First-principles data

crystal  symmetry  method  result
C16H20Cu2MgN2O22  P-1, #2  r2SCAN+rVV10  elastic constant C45 5.0 GPa; elastic constant C46 -3.1 GPa; elastic constant C56 -2.2 GPa
MgScInBr6  P312, #149  r2SCAN+rVV10  elastic constant C11 43.0 GPa; elastic constant C12 20.3 GPa; elastic constant C13 14.8 GPa; elastic constant C33 17.8 GPa; elastic constant C44 8.9 GPa; elastic constant C15 -5.5 GPa
La2Pd3ZnGa4  P-4m2, #115  DFT (r2SCAN)  elastic constant C11 147 GPa; elastic constant C12 61.8 GPa; elastic constant C13 91.4 GPa; elastic constant C33 122 GPa; elastic constant C44 29.5 GPa; elastic constant C66 6.1 GPa
MnSn2F6  C2/c, #15  r2SCAN+U  elastic constant C44 13.4 GPa; elastic constant C55 9.7 GPa; elastic constant C66 12.3 GPa; elastic constant C15 -0.9 GPa; elastic constant C25 -3.3 GPa; elastic constant C35 3.3 GPa
Ge3F8  P2_1/c, #14  r2SCAN+rVV10  elastic constant C46 4.4 GPa
C2H6N4NaO4P  C2/c, #15  r2SCAN+rVV10  elastic constant C46 -5.6 GPa
Ba2InSbTe5  Pnma  r2SCAN+rVV10  elastic constant C11 47.5 GPa; elastic constant C12 31.1 GPa; elastic constant C13 20.7 GPa; elastic constant C22 66.3 GPa; elastic constant C23 19.2 GPa; elastic constant C33 47.8 GPa
Ti5In2  C2/m, #12  DFT (r2SCAN)  elastic constant C44 101 GPa; elastic constant C55 44.3 GPa; elastic constant C66 81.5 GPa; elastic constant C15 -8.8 GPa; elastic constant C25 -19.1 GPa; elastic constant C35 9.7 GPa